When a defect pair of a substitutional Hf impurity at the Al site and a substitutional Hf impurity at the Al site (Hf_{Al}–Hf_{Al}) in α-aluminum(III) oxide (space group #167) (charge -1, spin 1/2, about Ci symmetry, nucleus: Al with 6 O at 1.84 to 2.00 Å, 2.91 Å from the atom with the most spin, mean of 2 alike) is calculated with DD-PBE0 on HSE06 geometries, the aluminum-27 nuclear quadrupole coupling eQV_zz/h is 2.76 MHz and the Voronoi spin population of the atom is 0.003 electrons.
We ran r2SCAN+rVV10 on a C atom (bonded to 3 H and C) of intact adsorbed EtSH on fluorine-terminated m-HfO₂(001) with a bridging F density of 7.6 nm⁻² (adsorption density 0.95 nm⁻²) (remark: one of several forms of this termination; the surface is metastable, as it has a lower form) and found that its d_C-H is 1.09 angstrom, its carbon–carbon bond length is 1.52 angstrom and its height above the topmost non-hydrogen atom of the adsorbate-free surface is 2.9 angstrom.
We ran harmonic transition-state theory on optB88-vdW//rev-vdW-DF2 on the reaction MoO2(acac)2* → MoO2(acac)* + acac* on Mo(110) precovered with 4.6 O per nm² (1.75 nm² cell, acac: acetylacetonate) (remark: the same calculation in rev-vdW-DF2 missed its lab check on clean surfaces' barriers; DFT didn't follow the whole path; may be too fast, as any rise to the separated fragments isn't counted; further bonds break past the saddle) and found that its log10 k_fwd (s⁻¹) at 200 °C is 2.8, its log10 k_fwd (s⁻¹) at 300 °C is 4.6, its log10 k_fwd (s⁻¹) at 400 °C is 5.9 and its log10 of the probability of reaction per impinging gas molecule at 300 °C, provided the layer does not block it is 0.0.
When a C atom (bonded to H, 2 C and Mg; one of 2 alike) of intact adsorbed MgCp2 on clean (110) surface of tungsten (adsorption density 0.88 nm⁻²) is calculated with r2SCAN on r2SCAN+rVV10 geometries (remark: partly dissociated, with a bond stretched by over 18%), the ground-state Bader charge of C is -0.24 e, the final-state partial charge on C from Bader analysis, including the charge of the core hole is -1.35 e and the Bader electrons gained by the adsorbate upon core-hole creation (overestimates the charge transfer) is 0.77.
When the reaction RhCl(PF3)2* → RhCl(PF3)* + PF3* on Rh(100) is calculated with optB88-vdW//rev-vdW-DF2 (remark: the same calculation in rev-vdW-DF2 missed its lab check; a bond is so stretched that an adsorbate may be little more than its pieces; it probably has a faster way to split), the activation energy (Ea) relative to the adsorbed reactant state is 0.05 eV.
When C on N's site next to Si on N's site in β-Si3N4 (space group P63/m) (charge +1, spin 1/2, on the N site with 3 Si at a mean 1.73 Å and the N site with 3 Si at a mean 1.73 Å, about C1 symmetry, nucleus: Si with 3 N at 1.73 to 1.76 Å and 1 C at 1.86 Å, 2.88 Å from the atom with the most spin) is calculated with HSE06 (remark: this charge is never the stable one; the isotropic part lacks core polarization), the isotropic part of the ²⁹Si hyperfine tensor is -23.8 MHz and the axial spin-dipolar term b of the ²⁹Si A-tensor (A∥ = a_iso + 2b) is -1.49 MHz.
When a Ga atom (bonded to 3 O; to 4 O without the defect; 2.36 Å from the defect) at an O vacancy holding one H (charge +1; as H on metal; the missing O was bonded to 1 In and 2 Ga; nearest metals Ga at 1.9 Å, In at 2.1 Å, Ga at 2.4 Å, Zn at 2.8 Å and In at 3.6 Å) in amorphous In-Ga-Zn oxide (In:Ga:Zn = 1:2:1) is calculated with HSE06 on r2SCAN geometries (remark: such values missed their lab check; a learned potential made the glass), the ⁷¹Ga quadrupole coupling C_Q (eQV_zz/h) is 66.4 MHz.
We ran B3LYP-D4/C-PCM on the first saddle point along the Ti–O bond-breaking path for Ti(OH)₃-OTi(OH)₃ (TiO₂ cluster model) + F⁻ in water (4 further explicit waters, etchant at 1 mol/L, a path on which the metal first binds the new group; at this point: Ti-F forms) and found that its distance between the central Ti and the leaving O is 1.773 angstrom, its modulus of the imaginary frequency ωi is 106 cm^-1, its Ti-F distance (forming bond) is 2.720 angstrom and its bond angle between the attacking and departing groups is 77 °.
We ran r2SCAN molecular dynamics on the W primary knock-on atom (PKA) in tungsten(IV) sulfide (2H, PKA with 6 S neighbours, 150 atoms, T = 0 K, r2SCAN+rVV10 lattice, ≈3° from one bond vector, heading into that neighbour, 3° from the closest bond vector, θc = 130°, passing 0.1 Å from the S atom 2.4 Å ahead) (remark: not checked against measurements) and found that its stored energy of the relaxed damage for a recoil energy of 27.1 eV is 14.67 eV and its stored energy of the relaxed damage for a recoil energy of 29.7 eV is 14.84 eV.
When a defect pair of interstitial H and a substitutional B impurity at the Al site (Hᵢ–B_{Al}) in wurtzite aluminium nitride (total magnetic moment 1 μB for q = 0 and 0 μB for q = -1, metastable configuration at q = 0) is calculated with HISS + one-dimensional multiphonon theory with HSE06 coupling (remark: one charge is never the lowest (negative U); from an extrapolated curve; other routes probably dominate; such values missed their lab check badly, and real capture can be far faster), the direct non-radiative multiphonon capture cross-section for holes at room temperature, defect initially in charge state -1 is 2.8e-18 cm².
When the ligand transfer F* + SiCl2(CH3)2 → Cl* + SiFCl(CH3)2, which hands Cl to a top Zr atom (originally bonded to 6 F) on ZrF₄ in amorphous form (simulation cell with a 1.39 nm² cross-section parallel to the surface) is calculated with r2SCAN+rVV10 (remark: this method missed its lab check on barriers; one site of one small amorphous model), the ΔE‡ relative to the adsorbed state is 0.70 eV, the transition state energy with respect to the separated reactants is 0.10 eV, the activation energy of the reverse reaction, measured from the adsorbed products is 1.00 eV and the Ea,overall (largest rise from any state to a later one, incl. desorption) is 0.70 eV.
We ran r2SCAN-D4/SMD//B3LYP-D4 on aqueous-phase Si–Cl bond breaking by F⁻ attack on a Si(SiH₃)₃–Cl cluster representing silicon after halogen etching (with 3 extra explicit water molecules and 1 M etchant, via an associative route) (remark: this method missed its lab check; rough, as its top isn't a saddle) and found that its Gibbs free energy barrier at 25 °C (largest rise from the reactants or any preceding minimum) is 32.7 kJ/mol and its log10 of the Eyring rate constant per bond (s⁻¹) at 25 °C and 1 M etchant is 7.1.